Simulation summary

Compound & Symmetry & System & Functional & Remark & Result \\
\hline
NiIr$_8$ & I4/mmm, No. 139 & uniaxial [100] strain of +1.5%, laterally clamped & r2SCAN+rVV10 & - & near-Fermi-level density of states (DOS, window half-width ≈ 0.2 eV) 1.068 states/eV per atom \\
calcium disulfide & P$\bar{3}$m1, No. 164 & - & rev-vdW-DF2 & - & near-Fermi-level density of states (DOS, window half-width ≈ 0.2 eV) 1.140 states/eV per atom; ⟨v$_F$⟩ 2.450 10⁵ m/s; relative energy vs. the Pna21 polymorph 670.4 meV atom⁻¹ \\
ordered Sn$_{0.75}$Ge$_{0.25}$ & I$\bar{4}$2d, No. 122 & - & rVV10 & - & near-Fermi-level density of states (DOS, window half-width ≈ 0.2 eV) 0.542 states/eV per atom \\
Sn$_4$AuAg$_2$ & R$\bar{3}$m, No. 166 & P = 2.5 GPa & HSE06 & - & near-Fermi-level density of states (DOS, window half-width ≈ 0.2 eV) 0.369 states/eV per atom \\
SnFeLa$_3$ & P4mm, No. 99 & - & vdW-DF3-opt1 & - & near-Fermi-level density of states (DOS, window half-width ≈ 0.2 eV) 0.532 states/eV per atom \\
AlCd$_4$Ca$_5$ & P4/mmm, No. 123 & - & rev-vdW-DF2 & doubtful & near-Fermi-level density of states (DOS, window half-width ≈ 0.2 eV) 0.624 states/eV per atom \\
AlTlPAs & I4$_1$md, No. 109 & - & PBEsol & - & near-Fermi-level density of states (DOS, window half-width ≈ 0.2 eV) 0.383 states/eV per atom \\
Zr$_2$ScAs & Cmcm, No. 63 & - & WC & - & near-Fermi-level density of states (DOS, window half-width ≈ 0.2 eV) 1.012 states/eV per atom \\
platinum & R$\bar{3}$m, No. 166 & - & LDA & - & near-Fermi-level density of states (DOS, window half-width ≈ 0.2 eV) 1.845 states/eV per atom; ⟨v$_F$⟩ 3.490 10⁵ m/s \\
Co$_4$Y$_2$Si$_3$P & P4mm, No. 99 & uniaxial strain ∥ [110]: -1% & r2SCAN & - & near-Fermi-level density of states (DOS, window half-width ≈ 0.2 eV) 0.460 states/eV per atom; spin polarization around the Fermi energy 23.08 %; largest local spin magnetic moment μ$_{spin}$ 0.634 Bohr magnetons; E$_{strain}$ 1.120 meV atom⁻¹; uniaxial stress σ (positive in tension) -2.425 GPa \\
ZnSnEu$_3$Te$_5$ & R3m, No. 160 & P = 0.5 GPa & r2SCAN & - & near-Fermi-level density of states (DOS, window half-width ≈ 0.2 eV) 0.871 states/eV per atom; spin polarization around the Fermi energy 96.05 %; largest local spin magnetic moment μ$_{spin}$ 6.931 Bohr magnetons \\
Ga$_4$PtRu$_3$ & R$\bar{3}$m, No. 166 & - & rMS-RPBEl & - & near-Fermi-level density of states (DOS, window half-width ≈ 0.2 eV) 0.286 states/eV per atom \\
Rh4Ni3 & Cm & at 2.5 GPa & PBEsol & - & near-Fermi-level density of states (DOS, window half-width ≈ 0.2 eV) 1.603 states/eV per atom; spin polarization around the Fermi energy -9.66 %; largest local spin magnetic moment μ$_{spin}$ 0.492 Bohr magnetons \\
SnAu$_4$Sc & F$\bar{4}$3m, No. 216 & - & LDA & - & near-Fermi-level density of states (DOS, window half-width ≈ 0.2 eV) 0.486 states/eV per atom \\
AlAg$_2$BaSe$_4$ & I$\bar{4}$2m, No. 121 & - & r2SCAN & - & near-Fermi-level density of states (DOS, window half-width ≈ 0.2 eV) 0.376 states/eV per atom \\
Ga$_2$Cu$_2$Sr & P4/nmm, No. 129 & - & HSE06 & - & near-Fermi-level density of states (DOS, window half-width ≈ 0.2 eV) 0.388 states/eV per atom \\
LiPtSr$_2$ & R3m, No. 160 & lattice fixed to that of Sr$_2$PtZn & HSE06 & - & near-Fermi-level density of states (DOS, window half-width ≈ 0.2 eV) 0.559 states/eV per atom \\
Mn$_2$YB$_6$ & Immm, No. 71 & - & PBEsol & - & near-Fermi-level density of states (DOS, window half-width ≈ 0.2 eV) 0.408 states/eV per atom; spin polarization around the Fermi energy 12.94 %; largest local spin magnetic moment μ$_{spin}$ 0.585 Bohr magnetons \\
Zn$_2$Co$_5$Fe & I4/mmm, No. 139 & - & BEEF-vdW & - & near-Fermi-level density of states (DOS, window half-width ≈ 0.2 eV) 0.843 states/eV per atom; spin polarization around the Fermi energy -56.91 %; largest local spin magnetic moment μ$_{spin}$ 2.692 Bohr magnetons \\
HfSc$_2$Mg$_2$ & I4/mmm, No. 139 & - & OFR2 & - & near-Fermi-level density of states (DOS, window half-width ≈ 0.2 eV) 0.793 states/eV per atom \\
ScMnPt4 & F-43m & - & r2SCAN+rVV10 & - & near-Fermi-level density of states (DOS, window half-width ≈ 0.2 eV) 0.564 states/eV per atom; spin polarization around the Fermi energy -33.81 %; largest local spin magnetic moment μ$_{spin}$ 4.350 Bohr magnetons \\
GaIn$_2$SbAs$_4$ & I$\bar{4}$2m, No. 121 & - & TM & - & near-Fermi-level density of states (DOS, window half-width ≈ 0.2 eV) 0.257 states/eV per atom \\
AlZn$_3$Pd$_4$ & I4/mmm, No. 139 & - & N12 & - & near-Fermi-level density of states (DOS, window half-width ≈ 0.2 eV) 0.350 states/eV per atom \\
BiY$_4$Sb$_3$ & Cmmm, No. 65 & P = 4 GPa & r2SCAN & - & near-Fermi-level density of states (DOS, window half-width ≈ 0.2 eV) 0.115 states/eV per atom \\